DFT results

Ru3PtAl4 (Pmmm, #47) by r²SCAN → E_f -0.89 eV/atom
MoGe2C3 (P3m1, #156) by WC → electronic density of states near the Fermi level (within about 0.2 eV) 0.217 states/eV per atom